Compound  Functional  Valence offset (film less substrate) [eV]  Conduction offset (film less substrate) [eV]
B1 MgO(100)/chalcopyrite MgGeP2(101) heterointerface  r2SCAN+rVV10 with HSE06 band edges  -2.43  2.18
tetragonal InGaAs2(100) [zincblende (110)]/tetragonal PbTiO3(100) heterointerface  r2SCAN+rVV10 with HSE06 band edges  1.58  -0.717